Calculated properties

According to r2SCAN+rVV10, the etch step Cl2(g) → Cl (held as an anion, near the surface but with no covalent bond to it) + Cl (on the site's own Si and its neighbour Ge), with the surface's Si-Ge parted (the first reaction of Cl2 near the Si-Ge back bond of (*Ge)2(*GeCl)SiCl; Ge in place of three of the site's Si neighbours) on dimerized Si(100)-(2×1) with one terminal Si-Cl bond per dimer atom (1.18 nm² surface cell) has a change in outward dipole moment per cell from the initial surface to the transition state of -0.08 e Å, a Hirshfeld partial charge on the reacting silicon in the transition state of 0.12 e and a change in outward dipole moment per cell from the initial surface to the adsorbed products of -0.69 e Å.

At the r2SCAN+rVV10 level, the etch step (*Ge)(*GeH)2GeBr + H2O(g) → (*Ge)(*GeH)GeBr(OH) + *GeH2 (H2O breaking the Ge-Ge chain bond) on hydrogen-terminated germanium (110) with one Ge-H bond per top-layer atom (1.36 nm² surface cell) shows a change in outward dipole moment per cell from the initial surface to the transition state of 0.18 e Å, a Hirshfeld partial charge on the reacting oxygen in the transition state of -0.19 e, a Hirshfeld partial charge on the reacting hydrogen in the transition state of 0.03 e and a change in outward dipole moment per cell from the initial surface to the adsorbed products of 0.07 e Å.

According to r2SCAN+rVV10, the etch step (*CH2)2(*O)SiF + HF(g) + HF(g) → (*CH2)2SiF2 + *OH + HF(g) (HF breaking the Si-O back bond, with a second HF as the proton's relay; CH2 in place of two of the site's O neighbours) on α-cristobalite SiO2(101) with 4.9 single silanols per nm² (1.63 nm² cell) has a shift in the out-of-plane dipole per cell relative to the pre-step surface (positive toward vacuum, after reaction and loss of any volatile product) of -0.17 e Å.

According to r2SCAN+rVV10, the etch step (*N)2SiF2 + CH3F(g) → (*N)SiF3 + *N(CH3) (CH3F breaking the Si-N back bond; once the site has reacted with 1 HF; the site also has a dative bond to *NH2) on β-Si3N4(0001) with 6.0 F and 6.0 NH per nm² (1.50 nm² cell) has a change in outward dipole moment per cell from the initial surface to the transition state of 0.49 e Å and a change in outward dipole moment per cell from the initial surface to the adsorbed products of 0.10 e Å.

According to r2SCAN+rVV10, the reaction GeH3SiH3(g) + H* → SiH3* + GeH4(g) (exchange with a surface group; the molecule's Si atom gives one of its own H atoms to the leaving group, and takes the surface's) at a surface Ge atom next to Si on H-passivated Si(001)-2×1 (2.36 nm² supercell) has a change in outward dipole moment per cell from the initial surface to the transition state of 0.06 e Å, a q_Hirshfeld(reacting Si) at the TS of 0.08 e and a difference in surface-normal dipole per cell, reacted surface without any gaseous product minus the step's starting surface (positive towards the vacuum) of 0.02 e Å.

According to r2SCAN+rVV10, the etch step *Ga + *AsH2 + HCl(g) → *Ga-Cl + AsH3(g) (HCl turning AsH2 into AsH3, with its Cl going to Ga; once the site has reacted with 2 HCl) on clean In0.5Ga0.5As(110) surface (1.46 nm² surface cell) (remark: the alloy is an ordered stand-in) has a change in outward dipole moment per cell from the initial surface to the transition state of -0.13 e Å and a shift in the out-of-plane dipole per cell relative to the pre-step surface (positive toward vacuum, after reaction and loss of any volatile product) of -0.21 e Å.

At the r2SCAN+rVV10 level, the etch step *OH + *OH → *O + H2O(g) (H2O forming from OH and a neighbouring OH; once the site has reacted with 2 HBr) on clean (110) face of SnO2 in the tetragonal rutile structure (1.29 nm² surface cell) (remark: sensitive to the slab's thickness) shows a change in outward dipole moment per cell from the initial surface to the transition state of -0.16 e Å, a top of the slab's occupied states relative to vacuum at the end of the step, with any evolved gas removed of -7.32 eV, an E_LUMO − E_vac of the slab (after the step, any gaseous product desorbed) of -6.45 eV and a shift in the out-of-plane dipole per cell relative to the pre-step surface (positive toward vacuum, after reaction and loss of any volatile product) of -0.08 e Å.

According to r2SCAN+rVV10, the reaction O-H* + Ge(OMe)4 → O-Ge(OMe)3* + MeOH (first ligand exchange) on α-Al2O3(0001) bearing 15.3 bridging OH per nm² (hydroxylated) (1.37 nm² supercell) has a difference in surface-normal dipole per cell, reacted surface without any gaseous product minus the step's starting surface (positive towards the vacuum) of 0.13 e Å.